Computed values

Zn$_{2}$SnO$_{4}$ (P$_{4122}$):F_O 3.12%, 1.5×10²¹ cm⁻³, supercell with periodic neutral dopants, first shell 3 Zn and 1 Sn, lattice vectors of the undoped host (r2SCAN), local symmetry 1, scalar-relativistic (no SOC) by r2SCAN (remark: not checked against measurements; another form is close in energy, and other methods may prefer it) -> folding-corrected band slope dE/dk at the Fermi surface relative to the undoped band's 0.99, Fermi-surface spectral weight of the unfolded band 98 %, F-derived fraction of the band at the Fermi level E$_{F}$ 1.2 %, band weight on replaced host atom (undoped, at FS) 1.7 %
Zn$_{2}$SnO$_{4}$ (P$_{4122}$) with substitutional F_O on 1.56% of O sites, 7.7×10²⁰ /cm³, supercell with periodic neutral dopants, first shell 3 Zn and 1 Sn, lattice vectors of the undoped host (r2SCAN), local symmetry 1, scalar-relativistic (no SOC) by r2SCAN (remark: not checked against measurements; another form is close in energy, and other methods may prefer it) -> folding-corrected band slope dE/dk at the Fermi surface relative to the undoped band's 0.99, Fermi-surface spectral weight of the unfolded band 98 %, F-derived fraction of the band at the Fermi level E$_{F}$ 0.7 %, band weight on replaced host atom (undoped, at FS) 0.8 %
AlAs (F-43m) with Te on 1.56% of the As sites (3.4×10²⁰ cm⁻³), periodic array of neutral dopants, at the undoped r2SCAN lattice, no spin-orbit coupling by LAK on r2SCAN geometries (remark: not checked against measurements) -> folding-corrected band slope dE/dk at the Fermi surface relative to the undoped band's 1, Fermi-surface spectral weight of the unfolded band 97 %, Te-derived fraction of the band at the Fermi level E$_{F}$ 2.1 %, band weight on replaced host atom (undoped, at FS) 0.7 %
wurtzite CdS (P6₃mc) with an Cl-for-S substitution of 6.25%, 1.2×10²¹ per cm³, ordered neutral dopants, r2SCAN+rVV10 lattice parameters of the pristine host, spin-orbit coupling neglected by HSE06 on r2SCAN geometries (remark: not checked against measurements) -> folding-corrected band slope dE/dk at the Fermi surface relative to the undoped band's 1.01, Fermi-surface spectral weight of the unfolded band 94 %, Cl-derived fraction of the band at the Fermi level E$_{F}$ 4.3 %, band weight on replaced host atom (undoped, at FS) 3.4 %
F-43m BP with [Mg_B] = 1.3×10²¹ cm⁻³ (3.12% of B sites), neutral dopants arranged periodically, fixed undoped r2SCAN cell, without spin-orbit interaction by r2SCAN (remark: not checked against measurements; its carriers are neither clearly free nor bound) -> band velocity relative to the undoped band's, corrected for the dopant array's band folding, valence band, at the level one hole per dopant would reach 0.82, unfolded valence-band spectral weight retained at the filling level for one hole per dopant atom 53 %, Mg share of the valence band at the Fermi level for one hole per dopant 3.3 %, pre-doping valence-band weight on the substituted host atom at the energy reached by one hole per dopant 1.4 %
4H-SiC (space group P6₃mc) in which Mg replaces 2.78% of the C atoms (1.3×10²¹ cm⁻³), periodic array of neutral dopants, site beside 4 Si (quasi-cubic), at the undoped r2SCAN lattice, site symmetry 1, no spin-orbit coupling by LAK on r2SCAN geometries (remark: not checked against measurements; another form is close in energy, and other methods may prefer it) -> band velocity relative to the undoped band's, corrected for the dopant array's band folding, valence band, at the level one hole per dopant would reach 0.93, unfolded valence-band spectral weight retained at the filling level for one hole per dopant atom 84 %, Mg share of the valence band at the Fermi level for one hole per dopant 0.2 %, pre-doping valence-band weight on the substituted host atom at the energy reached by one hole per dopant 1.9 %
F-43m AlAs containing 6.8×10²⁰ cm⁻³ of S_As defects (3.12% of As sites), neutral dopants arranged periodically, fixed undoped r2SCAN cell, without spin-orbit interaction by r2SCAN (remark: not checked against measurements) -> folding-corrected band slope dE/dk at the Fermi surface relative to the undoped band's 0.98, Fermi-surface spectral weight of the unfolded band 93 %, S-derived fraction of the band at the Fermi level E$_{F}$ 3.8 %, band weight on replaced host atom (undoped, at FS) 1.3 %